{"formula": "bare anatase TiO2(101)", "case": "surface Ti atom (bonded to 5 O, and to O of the adsorbate; 0.9 Å below the adsorbate-free surface's top heavy atom; one of 2 alike) beside intact adsorbed acetylacetone (enol), coverage 0.86 per nm²", "xc": "r²SCAN ΔSCF on r²SCAN+rVV10 geometries", "remark": "its calibration, in a metal, may not carry over; less sure, as electrons probably drifted into a level that the hole pulls down; less sure for a transition metal in a compound", "Ti 2p3/2 core ionization energy (relative to the vacuum level of the surface with no adsorbate, calibrated using one experimental peak) [eV]": 463.27}
{"formula": "clean C54 TiSi2(001) surface", "case": "surface Ti atom (bonded to 7 Si, and to N of the adsorbate; 0.3 Å above the adsorbate-free surface's top heavy atom) beside intact adsorbed W(NtBu)2(NMe2)2, adsorption density 0.64 nm⁻²", "xc": "PBEsol ΔSCF on r²SCAN+rVV10 geometries", "remark": "its lab check passed, but had no case like this; the thin slab distorts; the surface is metastable, as it has a lower form; partly dissociated, with a bond stretched by over 18%; its calibration, in a metal, may not carry over; a bond of the surface opens", "Ti 2p3/2 BE (vs. E_F, one-point calibration to experiment) [eV]": 454.09}
{"formula": "TiN(111)/o-Hf0.5Zr0.5O2/TiN(111) capacitor with 5.6 excess O atoms/nm²", "case": "Ti atom (bonded to 1 C at 2.09 Å and 5 N at 2.10 to 2.17 Å; bonded to the added C; 2.3 Å into the electrode from the electrode's outer plane that the polarization points towards) at C on N's site (1.1 Å into the electrode from the electrode's outer plane that the polarization points towards) in a stack", "xc": "PBEsol ΔSCF on r²SCAN geometries", "remark": "atoms' shifts narrowly missed their lab check; one small model of the interface; the oxide has a head-to-head domain wall", "Ti 2p3/2 core-electron binding energy (CEBE) from the Fermi level, with one-line calibration to experiment [eV]": 455.50, "Ti 2p core-level shift (CLS) referenced to the mean binding energy within the electrode in the absence of the defect [eV]": -0.09, "initial-state contribution to the Ti 2p core-level shift relative to the mean line position inside the electrode without the defect [eV]": -0.19, "final-state shift ΔE_final(Ti 2p) from the defect-free electrode-interior average [eV]": 0.10}
{"formula": "NiSi(010) (clean surface, Pnma indexing, b = shortest axis)", "case": "Ti atom (in I2Ti; bonded to 2 I, and to 3 Si and 3 Ni of the surface) of reacted TiI4 (split into I2Ti (on Ni and Si), I (on Si) and I (on Ni)), adsorption density 0.89 nm⁻²", "xc": "RPBE ΔSCF on r²SCAN+rVV10 geometries", "remark": "its lab check passed, but had no case like this; the thin slab distorts; the surface is metastable, as it has a lower form; its calibration, in a metal, may not carry over; other products may be lower; less sure for a transition metal in a compound", "Ti 2p3/2 BE (vs. E_F, one-point calibration to experiment) [eV]": 454.17}
{"formula": "bare Si(100) slab with p(2×2) dimer buckling", "case": "Ti atom (bonded to 4 I, and to Si of the surface) of intact adsorbed TiI4, adsorption density 0.85 nm⁻²", "xc": "r²SCAN ΔSCF on r²SCAN+rVV10 geometries", "remark": "its lab check passed, but had no case like this; its calibration, in a metal, may not carry over; at best metastable, as a reacted form is lower; less sure, as electrons probably drifted into a level that the hole pulls down; about the mean of a spin-split line; less sure for a transition metal in a compound", "Ti 2p3/2 core ionization energy (relative to the vacuum level of the surface with no adsorbate, calibrated using one experimental peak) [eV]": 460.22}
{"formula": "HfO2 (monoclinic, (010) orientation) between TiN(001) electrode layers", "case": "Ti atom (bonded to 5 N at 2.05 to 2.12 Å; 2.3 Å from the defect's centre; in the electrode's outer plane) at an O vacancy (2.2 Å into the monoclinic HfO2(010) from the electrode's outer plane) in a stack", "xc": "LAK ΔSCF on r²SCAN geometries", "remark": "atoms' shifts narrowly missed their lab check; one small model of the interface; the stack has a lower, rebuilt form", "Ti 2p3/2 core-electron binding energy (CEBE) from the Fermi level, with one-line calibration to experiment [eV]": 455.02, "Ti 2p core-level shift (CLS) referenced to the mean binding energy within the electrode in the absence of the defect [eV]": 0.05}
{"formula": "NH-terminated TiN(111) (1 ML of NH on the sites of the next N layer)", "case": "surface Ti atom (bonded to 5 N, and to O of the adsorbate; 1.1 Å below the adsorbate-free surface's top heavy atom; one of 3 alike) beside reacted CO2 (turned into CHNO2 (with NH from the slab, on Ti)), adsorption density 1.08 nm⁻²", "xc": "PBEsol ΔSCF on r²SCAN+rVV10 geometries", "remark": "its lab check passed, but had no case like this; an idealized termination; its calibration, in a metal, may not carry over; other products may be lower", "Ti 2p3/2 BE (vs. E_F, one-point calibration to experiment) [eV]": 454.83}
{"formula": "clean Mo(110)", "case": "Ti atom (bonded to 4 F, and to Mo of the surface) of intact adsorbed TiF4, adsorption density 0.89 nm⁻²", "xc": "r²SCAN ΔSCF on r²SCAN+rVV10 geometries", "remark": "its lab check passed, but had no case like this; its calibration, in a metal, may not carry over; less sure for a transition metal in a compound", "Ti 2p3/2 BE (vs. E_F, one-point calibration to experiment) [eV]": 455.47}
{"formula": "0.25 ML O(hcp)/Ru(0001)-(2×2)", "case": "Ti atom (bonded to 4 Br, and to O and 2 Ru of the surface) of intact adsorbed TiBr4, adsorption density 0.99 nm⁻²", "xc": "RPBE ΔSCF on r²SCAN+rVV10 geometries", "remark": "its lab check passed, but had no case like this; partly dissociated, with a bond stretched by over 18%; its calibration, in a metal, may not carry over; at best metastable, as a reacted form is lower; a bond of the surface opens; less sure for a transition metal in a compound", "Ti 2p3/2 BE (vs. E_F, one-point calibration to experiment) [eV]": 455.20}
{"formula": "GaAs(110), with one OH on each top Ga and one H on each top As", "case": "Ti atom (in Cl3Ti; bonded to 3 Cl, and to O of the surface) of the adsorbed product of the step O-H* + TiCl4 → O-TiCl3* + HCl, coverage 0.74 per nm²", "xc": "r²SCAN ΔSCF on r²SCAN+rVV10 geometries", "remark": "its lab check passed, but had no case like this; the surface is metastable, as it has a lower form; its calibration, in a metal, may not carry over; the product may have lower forms; less sure, as electrons probably drifted into a level that the hole pulls down; less sure for a transition metal in a compound", "Ti 2p3/2 core ionization energy (relative to the vacuum level of the surface with no adsorbate, calibrated using one experimental peak) [eV]": 462.21}
{"formula": "clean monoclinic HfO2(-111) slab", "case": "Ti atom (in Cl3Ti; bonded to 3 Cl, and to 2 O of the surface) of the adsorbed product of the step TiCl3* → TiCl2* + Cl* (earlier: TiCl4 dissociates at its bond to Cl), adsorption density 0.76 nm⁻²", "xc": "HSE06 ΔSCF on r²SCAN+rVV10 geometries", "remark": "its lab check passed, but had no case like this; its calibration, in a metal, may not carry over; the product may have lower forms; less sure, as electrons probably drifted into a level that the hole pulls down; less sure for a transition metal in a compound", "Ti 2p3/2 core ionization energy (relative to the vacuum level of the surface with no adsorbate, calibrated using one experimental peak) [eV]": 463.27}